First-principles data

Zn5STe4 (Imm2) was studied in HSE, where its volume equals 27 Å³/atom.
The point defect V_{Al}[0] (next to 6 Al, 3 Ga and 3 Zn) in Zn2Ga2Al3 (P-1, No. 2) (28-atom supercell, referenced to the pure elements) was studied in GGA-PBEsol, where its defect formation energy equals 0.4 eV.